Computed values

| crystal | space group | case | method | remark | result |
|---|---|---|---|---|---|
| β-Si$_3$N$_4$(0001) surface with 6.0 NH$_2$ and 6.0 NH groups per nm² | - | C atom (in C5CrO5; bonded to O and Cr; one of 5 alike) of the adsorbed product of the step Cr(CO)6 → Cr(CO)5* + CO, coverage 0.67 per nm² | PBEsol ΔSCF on r2SCAN+rVV10 geometries | not checked against measurements; the product may have lower forms; less sure, as electrons probably drifted into a level that the hole pulls down | core-level C 1s binding-energy shift (relative to C bonded to O and Cr in gaseous Cr(CO)6) -2.72 eV |
| hydroxylated (-111) surface of monoclinic HfO$_2$ (2.3 terminal OH/nm², 2.3 bridging OH/nm², 2.3 H$_2$O/nm²) | - | C atom (in C4F5; bonded to 2 C and F; C-C 1.35 to 1.43 Å, C-F 1.37 Å) of reacted hexafluorobutadiene (split into F (on Hf) and C4F5 (on O)), coverage 0.76 per nm² | HSE06 ΔSCF on r2SCAN+rVV10 geometries | not checked against measurements; other products may be lower | core-level C 1s binding-energy shift (relative to C bonded to 2 C and F in gaseous C4F6) -2.81 eV |
| AlN(10-10), with one OH on each top Al and one H on each top N | - | C atom (in C6H18HfN3; bonded to 3 H and N; one of 6 alike) of the adsorbed product of the step O-H* + Hf(NMe2)4 → O-Hf(NMe2)3* + HNMe2, coverage 1.08 per nm² | PBEsol ΔSCF on r2SCAN+rVV10 geometries | not checked against measurements; the surface is metastable, as it has a lower form; the product may have lower forms | core-level C 1s binding-energy shift (relative to C bonded to 3 H and N in gaseous Hf(NMe2)4, a mean over 8 such atoms) -1.14 eV |
| bare w-ZnO(10-10) | - | C atom (in C2H5S; bonded to 2 H, C and S) of reacted EtSH (split into C2H5S (on Zn) and H (on O)), coverage 0.75 per nm² | PBEsol ΔSCF on r2SCAN+rVV10 geometries | not checked against measurements; other products may be lower | core-level C 1s binding-energy shift (relative to C bonded to 2 H, C and S in gaseous EtSH) -1.28 eV |
| adsorbate-free Co (0001) facet | - | C atom (in C2H5N; bonded to 3 H and N) of the adsorbed product of the step NMe2* → MeN=CH2* + H* (earlier: NMe2 is adsorbed alone), coverage 1.19 per nm² | r2SCAN ΔSCF on r2SCAN+rVV10 geometries | not checked against measurements; the product may have lower forms | core-level C 1s binding-energy shift (relative to C bonded to 3 H and N in gaseous HNMe2, after adding the adsorbate-free surface's work function) -0.97 eV; initial-state part of the C 1s shift (relative to C bonded to 3 H and N in gaseous HNMe2, after adding the adsorbate-free surface's work function) 1.64 eV; final-state (screening) part of the C 1s shift (relative to C bonded to 3 H and N in gaseous HNMe2, after adding the adsorbate-free surface's work function) -2.61 eV |
| monoclinic ZrO2 | P21/c | C on O's site next to La on Zr's site, charge +3, on the O site with 3 Zr at 2.05 to 2.16 Å, atom: C with 2 O at 1.31 to 1.32 Å and 2 Zr at 2.47 to 2.62 Å, part of the defect | PBEsol ΔSCF on r2SCAN geometries | such values missed their lab check; less sure, as charge may have moved towards the hole | core-level C 1s binding-energy shift (relative to interstitial C at charge +4) -3.11 eV |
| adsorbate-free Mo (110) facet | - | C atom (bonded to 3 H and N; one of 4 alike) of intact adsorbed Hf(NEtMe)4, coverage 0.65 per nm² | RPBE ΔSCF on r2SCAN+rVV10 geometries | not checked against measurements | core-level C 1s binding-energy shift (relative to C bonded to 3 H and N in gaseous Hf(NEtMe)4, a mean over 4 such atoms, after adding the adsorbate-free surface's work function) -0.73 eV |
| bare W(110) | - | C atom (in C8H23N4Zr; bonded to 3 H and N; one of 7 alike) of reacted Zr(NMe2)4 (split into C8H23N4Zr (on W) and H (on W)), coverage 0.88 per nm² | r2SCAN ΔSCF on r2SCAN+rVV10 geometries | not checked against measurements; other products may be lower | core-level C 1s binding-energy shift (relative to C bonded to 3 H and N in gaseous Zr(NMe2)4, a mean over 8 such atoms, after adding the adsorbate-free surface's work function) -0.51 eV; initial-state part of the C 1s shift (relative to C bonded to 3 H and N in gaseous Zr(NMe2)4, a mean over 8 such atoms, after adding the adsorbate-free surface's work function) 1.92 eV; final-state (screening) part of the C 1s shift (relative to C bonded to 3 H and N in gaseous Zr(NMe2)4, a mean over 8 such atoms, after adding the adsorbate-free surface's work function) -2.43 eV |
| hydroxyl-covered β-Ga$_2$O$_3$(010) slab with 5.8 terminal and 5.8 bridging OH per nm² of surface | - | C atom (in C4H10GaO; bonded to 2 H, C and Ga) of the adsorbed product of the step O-GaEt2* + N2O → O-GaEt(OEt)* + N2 (earlier: GaEt3 binds at O-H and loses Et as C2H6), coverage 0.73 per nm² | r2SCAN ΔSCF on r2SCAN+rVV10 geometries | not checked against measurements; the product may have lower forms | core-level C 1s binding-energy shift (relative to C bonded to 2 H, C and Ga in gaseous GaEt3) 0.18 eV; initial-state part of the C 1s shift (relative to C bonded to 2 H, C and Ga in gaseous GaEt3) 1.08 eV; final-state (screening) part of the C 1s shift (relative to C bonded to 2 H, C and Ga in gaseous GaEt3) -0.90 eV |
| 4H-silicon carbide | #186 | (F$_\text{i}$ + Ti$_\text{Si}$) complex, 4H polytype, charge +1, on the Si site with 4 C at 1.88 to 1.89 Å, atom: C with 1 F at 1.45 Å and 3 Si at 1.87 Å, 1.4 Å from the defect | r2SCAN ΔSCF | such values missed their lab check | core-level C 1s binding-energy shift (relative to the same site in the perfect crystal) 2.57 eV; core-level C 1s binding-energy shift (relative to the mean over C's sites in the perfect crystal) 2.60 eV; initial-state part of the C 1s shift (relative to the same site in the perfect crystal) 2.17 eV; final-state (screening) part of the C 1s shift (relative to the same site in the perfect crystal) 0.40 eV |
| clean NiAl(110) slab | - | C atom (in a molecule with no bond to the surface; bonded to 3 H and Pt; one of 3 alike) of intact adsorbed Pt(MeCp)Me3, coverage 1.08 per nm² | PBEsol ΔSCF on r2SCAN+rVV10 geometries | not checked against measurements; the hole is probably overscreened in this small cell; a charge-transfer final state, so the main line may lie higher | core-level C 1s binding-energy shift (relative to C bonded to 3 H and Pt in gaseous Pt(MeCp)Me3, after adding the adsorbate-free surface's work function) -0.46 eV |
| clean, distorted cubic TaN(100) surface | - | C atom (in C6H18N3Sn; bonded to 3 H and N; one of 6 alike) of reacted Sn(NMe2)4 (split into C6H18N3Sn (on Ta) and C2H6N (on Ta)), coverage 0.65 per nm² | RPBE ΔSCF on r2SCAN+rVV10 geometries | not checked against measurements; the thin slab distorts; the surface is metastable, as it has a lower form; the slab is probably too thin, so it may be 0.4 eV off; other products may be lower | core-level C 1s binding-energy shift (relative to C bonded to 3 H and N in gaseous Sn(NMe2)4, after adding the adsorbate-free surface's work function) -1.54 eV |
| clean RuAl(110) slab | - | C atom (in C2H5N; bonded to 3 H and N) of reacted Ta(NMe2)5 (split into C8H24N4Ta (on Al and Ru), C2H5N (on Al and Ru) and H (on Ru)), coverage 1.00 per nm² | r2SCAN ΔSCF on r2SCAN+rVV10 geometries | not checked against measurements; other products may be lower | core-level C 1s binding-energy shift (relative to C bonded to 3 H and N in gaseous Ta(NMe2)5, after adding the adsorbate-free surface's work function) -0.15 eV |
| bare amorphous Al2O3 | - | C atom (bonded to 3 H and Ga; one of 2 alike) of intact adsorbed GaMe3, coverage 0.90 per nm² | r2SCAN ΔSCF on r2SCAN+rVV10 geometries | not checked against measurements; one small patch, and a learned potential made the glass; partly dissociated, with a bond stretched by over 18%; at best metastable, as a reacted form is lower | core-level C 1s binding-energy shift (relative to C bonded to 3 H and Ga in gaseous GaMe3) 0.11 eV; initial-state part of the C 1s shift (relative to C bonded to 3 H and Ga in gaseous GaMe3) 0.84 eV; final-state (screening) part of the C 1s shift (relative to C bonded to 3 H and Ga in gaseous GaMe3) -0.73 eV |
| hydroxylated hexagonal La$_2$O$_3$(0001) with a surface OH concentration of 10.0 × 10¹⁴ cm⁻² | - | C atom (bonded to N and 2 C) of intact adsorbed aniline, coverage 0.83 per nm² | PBEsol ΔSCF on r2SCAN+rVV10 geometries | not checked against measurements; one of several forms of this termination; the surface is metastable, as it has a lower form; a bond of the surface opens; a little less sure, as it converged slowly | core-level C 1s binding-energy shift (relative to C bonded to N and 2 C in gaseous aniline) -1.11 eV |
| a-InGaZnO$_4$ with OH coverage of 6.9 nm⁻² | - | C atom (in C7H12NOZr; bonded to 3 H and N; one of 2 alike) of the adsorbed product of the step O-Zr(C5H5)(NMe2)2* + H2O → O-Zr(C5H5)(NMe2)(OH)* + HNMe2 (earlier: ZrCp(NMe2)3 binds at O-H and loses NMe2 as HNMe2), coverage 0.86 per nm² | PBEsol ΔSCF on r2SCAN+rVV10 geometries | not checked against measurements; one small patch, and a learned potential made the glass; the surface is metastable, as it has a lower form; the product may have lower forms | core-level C 1s binding-energy shift (relative to C bonded to 3 H and N in gaseous ZrCp(NMe2)3) -0.59 eV |
| clean TiN(100) slab | - | C atom (in C9H24HfN3; bonded to 3 H and N; one of 3 alike) of the adsorbed product of the step Hf(NEtMe)4 → Hf(NEtMe)3* + NEtMe*, coverage 0.86 per nm² | RPBE ΔSCF on r2SCAN+rVV10 geometries | not checked against measurements; the product may have lower forms; the hole is probably overscreened in this small cell | core-level C 1s binding-energy shift (relative to C bonded to 3 H and N in gaseous Hf(NEtMe)4, a mean over 4 such atoms, after adding the adsorbate-free surface's work function) -1.48 eV |
| clean C54-TiSi$_2$(001) | - | C atom (bonded to H and 2 C, and to Si of the surface) of intact adsorbed RuCp2, coverage 0.64 per nm² | RPBE ΔSCF on r2SCAN+rVV10 geometries | not checked against measurements; the thin slab distorts; the surface is metastable, as it has a lower form; partly dissociated, with a bond stretched by over 18%; a bond of the surface opens | core-level C 1s binding-energy shift (relative to C bonded to H, 2 C and Ru in gaseous RuCp2, after adding the adsorbate-free surface's work function) -2.16 eV |
| O-precovered Ru(0001) (0.25 ML, hcp sites, 2×2) | - | C atom (bonded to 2 H, N and C; C-N 1.47 Å, C-C 1.52 Å; one of 2 alike) of intact adsorbed SiH2(NEt2)2, coverage 0.57 per nm² | RPBE ΔSCF on r2SCAN+rVV10 geometries | not checked against measurements; partly dissociated, with a bond stretched by over 18%; at best metastable, as a reacted form is lower; a bond of the surface opens | core-level C 1s binding-energy shift (relative to C bonded to 2 H, N and C in gaseous SiH2(NEt2)2, after adding the adsorbate-free surface's work function) -0.57 eV |
| bare Pd(111) | - | C atom (in CO; bonded to O, and to 3 Pd of the surface) of the adsorbed product of the step CoCp(CO)2 → Co(C5H5)(CO)* + CO*, coverage 0.95 per nm² | PBEsol ΔSCF on r2SCAN+rVV10 geometries | not checked against measurements; may be in another magnetic state; the product may have lower forms | core-level C 1s binding-energy shift (relative to C bonded to O and Co in gaseous CoCp(CO)2, after adding the adsorbate-free surface's work function) -1.74 eV |
| adsorbate-free Rh (111) facet | - | C atom (in C3NiO3; bonded to O and Ni, and to Rh of the surface; one of 2 alike) of the adsorbed product of the step Ni(CO)4 → Ni(CO)3* + CO*, coverage 1.01 per nm² | PBEsol ΔSCF on r2SCAN+rVV10 geometries | not checked against measurements; the product may have lower forms | core-level C 1s binding-energy shift (relative to C bonded to O and Ni in gaseous Ni(CO)4, after adding the adsorbate-free surface's work function) -2.93 eV |
| α-quartz SiO2(0001) with 9.7 geminal silanols per nm² | - | C atom (in C4H12N, which has no bond to the surface; bonded to 3 H and C; one of 2 alike) of reacted HNEt2 (turned into C4H12N (with H from the slab, with no bond to the surface)), coverage 0.70 per nm² | PBEsol ΔSCF on r2SCAN+rVV10 geometries | not checked against measurements; other products may be lower | core-level C 1s binding-energy shift (relative to C bonded to 3 H and C in gaseous HNEt2) 0.39 eV |
| unpassivated silicon (100) in the p(2×2) tilted-dimer structure | - | C atom (in CH3; bonded to 3 H, and to Si of the surface) of reacted Pt(MeCp)Me3 (split into C8H13Pt (on Si) and CH3 (on Si)), coverage 0.85 per nm² | r2SCAN ΔSCF on r2SCAN+rVV10 geometries | not checked against measurements; other products may be lower | core-level C 1s binding-energy shift (relative to C bonded to 3 H and Pt in gaseous Pt(MeCp)Me3) -0.18 eV |
| cubic diamond (carbon) | - | substitutional Mn atom, charge -1, atom: C with 3 C at 1.51 Å and 1 Mn at 1.74 Å, 1.7 Å from the defect | PBEsol ΔSCF on r2SCAN geometries | such values missed their lab check; one k-point can split like atoms by about 0.3 eV | core-level C 1s binding-energy shift (relative to the perfect crystal) -2.73 eV |
| clean Cu$_2$O(111) slab | - | C atom (in C2H5Zn; bonded to 2 H, C and Zn) of reacted ZnEt2 (split into C2H5Zn (on Cu and O) and C2H5O (with O from the slab, with no bond to the surface)), coverage 0.81 per nm² | PBEsol ΔSCF on r2SCAN+rVV10 geometries | not checked against measurements; another termination may be more stable; the surface is metastable, as it has a lower form; includes a rearrangement of the slab; other products may be lower | core-level C 1s binding-energy shift (relative to C bonded to 2 H, C and Zn in gaseous ZnEt2) -0.26 eV |
| bare Ti(0001) | - | C atom (in C3H7O; bonded to 3 H and C; one of 2 alike) of reacted iPrOH (split into C3H7O (on Ti) and H (on Ti)), coverage 0.84 per nm² | PBEsol ΔSCF on r2SCAN+rVV10 geometries | not checked against measurements; other products may be lower | core-level C 1s binding-energy shift (relative to C bonded to 3 H and C in gaseous iPrOH, a mean over 2 such atoms, after adding the adsorbate-free surface's work function) -1.19 eV |
| hydroxylated anatase TiO$_2$(001) surface (4.7 terminal OH/nm²) | - | C atom (bonded to 2 H, C and Si) of intact adsorbed Si(nPr)Cl3, coverage 0.78 per nm² | HSE06 ΔSCF on r2SCAN+rVV10 geometries | not checked against measurements; the real surface's full reconstruction is left out | core-level C 1s binding-energy shift (relative to C bonded to 2 H, C and Si in gaseous Si(nPr)Cl3) -1.08 eV |
| Si$_{0.5}$Ge$_{0.5}$(100)-(2×1):Cl with one Cl per dimer atom | - | C atom (in C4H10Al; bonded to 3 H and C; one of 2 alike) of reacted AlEt3 (split into C4H10AlCl (with Cl from the slab, with no bond to the surface) and C2H5 (on Si)), coverage 0.82 per nm² | HSE06 ΔSCF on r2SCAN+rVV10 geometries | not checked against measurements; one random arrangement of the alloy; other products may be lower | core-level C 1s binding-energy shift (relative to C bonded to 3 H and C in gaseous AlEt3) -1.18 eV |
| gaseous dimethylamine (HNMe2) | - | C atom (bonded to 3 H and N; one of 2 alike), isolated molecule | CCSD(T) with a fixed core hole on r2SCAN+rVV10 geometries | - | core-level C 1s binding-energy shift (relative to C bonded to 4 H in gaseous CH4) 0.57 eV |
| gaseous 1,2,4-triazole | - | C atom (bonded to H and 2 N; C-N 1.32 to 1.36 Å), isolated molecule | all-electron r2SCAN ΔSCF on r2SCAN+rVV10 geometries | - | core-level C 1s binding-energy shift (relative to C bonded to 4 H in gaseous CH4) 1.26 eV |
| bare Ta(110) | - | C atom (bonded to H and 2 C, and to Ta of the surface; one of 2 alike) of intact adsorbed HfCp(NMe2)3, coverage 0.81 per nm² | r2SCAN ΔSCF on r2SCAN+rVV10 geometries | not checked against measurements; partly dissociated, with a bond stretched by over 18% | core-level C 1s binding-energy shift (relative to C bonded to H, 2 C and Hf in gaseous HfCp(NMe2)3, after adding the adsorbate-free surface's work function) -0.40 eV; initial-state part of the C 1s shift (relative to C bonded to H, 2 C and Hf in gaseous HfCp(NMe2)3, after adding the adsorbate-free surface's work function) 2.29 eV; final-state (screening) part of the C 1s shift (relative to C bonded to H, 2 C and Hf in gaseous HfCp(NMe2)3, after adding the adsorbate-free surface's work function) -2.69 eV |
| clean Si-Co-Si trilayer-terminated CoSi$_2$(111) | - | C atom (bonded to 3 H and Si; one of 3 alike) of intact adsorbed SiMe3(NMe2), coverage 0.91 per nm² | r2SCAN ΔSCF on r2SCAN+rVV10 geometries | not checked against measurements; the hole is probably overscreened in this small cell | core-level C 1s binding-energy shift (relative to C bonded to 3 H and Si in gaseous SiMe3(NMe2), after adding the adsorbate-free surface's work function) -0.06 eV |